Calculated properties

Ge6TeSe5 (Cm), neutral Se vacancy (site 3 of 3), 36-atom cell, from the pure elements / DFT-LDA (remark: doubtful: it relaxed to a cell whose proportions differ from the given one's by over 8%) / defect formation enthalpy ΔHf 2.61 eV
LuCu2O4 (I41/a, tetragonal), neutral oxygen vacancy, 28-atom cell, from the pure elements / r2SCAN+rVV10 (remark: doubtful: it includes the strain energy of another functional's geometry) / defect formation enthalpy ΔHf 2.55 eV